First-principles data

A15 triniobium germanide, hafnium dissolved at low concentration | r2SCAN | Nb-site substitutional solution enthalpy of Hf: 0.25 eV | ΔH_sol(Hf on Nb site) at saturation: 0.80 eV | Hf_Nb defect relaxation volume ΔV_rel: 3.5 Å3